## alpha-quartz germanium oxide, Ru in an interstitial position (Ruᵢ)
r2SCAN with HSE06 band edges results
remark: a lower state may be missing; a further charge may be stable; a charge may not be stable; the carriers may be the host's own
maximum stable charge state: 5 e

## tetragonal GeSi₃ (P-4m2, No. 115), Mn in an interstitial position (Mnᵢ), an ordered alloy
HSE06 results
remark: a lower state may be missing; a further charge may be stable; this method missed its lab check
maximum stable charge state: 2 e
lowest stable charge state q: 0.00 e

## ferroelectric LiNbO3 (R3c), Cl on O's site
DD-RSH-CAM results
remark: a further charge may be stable; this method missed its lab check
maximum stable charge state: 1 e
lowest stable charge state q: 0.00 e

## α-GeSe (Pnma), Ta on Ge's site
DD-RSH-CAM results
remark: a charge may not be stable; a further charge may be stable
maximum stable charge state: 3 e
lowest stable charge state q: -2 e

## substitutional Y on the Se site in freestanding 1T-PtSe₂ monolayer
dielectric-dependent range-separated hybrid r2SCAN results
highest stable charge state: 1 e
minimum stable defect charge q_min: -1 e

## zinc-blende GeSi, substitutional B on the Ge site (B_Ge)
HSE06 results
remark: not checked against measurements
maximum stable charge state: 0.00 e
lowest stable charge state q: -1 e

## wurtzite ZnO (P63mc), Sc on Zn's site
DD-RSH-CAM results
remark: a further charge may be stable; this method missed its lab check
maximum stable charge state: 1 e
lowest stable charge state q: 0.00 e

## monoclinic zirconium oxide (P2₁/c, No. 14), substitutional Ir on the Zr site (Ir_Zr)
r2SCAN with HSE06 band edges results
remark: the carriers may be the host's own; a charge may not be stable
maximum stable charge state: 3 e

## alpha-Al2O3 (R-3c), Zr on Al's site
HSE06 results
remark: this method missed its lab check
maximum stable charge state: 1 e

## CdI2-type hafnium disulphide, substitutional Ge on the Hf site (Ge_Hf)
HSE06 results
remark: a charge may not be stable
maximum stable charge state: 2 e

## orthorhombic hafnium dioxide (Pca2₁, No. 29), substitutional Nb on the Hf site (Nb_Hf)
DD-RSH-CAM results
remark: this method missed its lab check
maximum stable charge state: 1 e

## B-Nb2O5 (C2/c), Sc on Nb's site
DD-RSH-CAM results
remark: a further charge may be stable
maximum stable charge state: 0.00 e
lowest stable charge state q: -2 e